Crystal	Space group	System	Theory	Remark	Result
α-cristobalite SiO2(101) with 4.9 Q3 silanols (single Si-OH) per nm²	-	reaction O-BEt2* + O3 → O-BEt(OOOEt)* (oxidant's insertion; following O-H* + BEt3 → O-BEt2* + C2H6; the grafted B is bonded to one O of the surface), surface cell area 1.63 nm²	r2SCAN+rVV10	not checked against measurements	ΔE_rxn from the separated reactants to the product -3.66 eV
monoclinic hafnium dioxide	P21/c, monoclinic	scandium–copper defect pair (Sc(Hf)–Cu(i)), charge -1, spin 1/2, about C1 symmetry, nucleus: Hf with 7 O at 2.09 to 2.30 Å and 1 Cu at 2.58 Å, 2.58 Å from the atom with the most spin	hybrid DFT (HSE06)	this charge is never the stable one	local spin population from Voronoi analysis 0.166 electrons; spin-up minus spin-down s occupation in the atom's PAW sphere 0.002 electrons; PAW-sphere p spin population of the atom 0.004 electrons; d contribution to the site's PAW-sphere spin magnetisation 0.147 electrons
theta-aluminium oxide	-	magnesium–silicon defect pair (Mg(Al)–Si(Al)), charge +1, spin 1/2, on the Al site with 4 O at a mean 1.77 Å and the Al site with 6 O at a mean 1.93 Å, about C1 symmetry, nucleus: O with 3 Al at 1.77 to 1.88 Å, 2.6 Å from the atom with the most spin	DD-PBE0 on HSE06 geometries	HSE06, which gave the structure, may spread the hole too far	isotropic part of the ¹⁷O hyperfine tensor -14.3 MHz; uniaxial hyperfine constant b of the oxygen-17 nucleus (A∥ = a + 2b) -9.91 MHz; eQV_zz/h at the ¹⁷O nucleus 4.17 MHz; local spin population from Voronoi analysis 0.053 electrons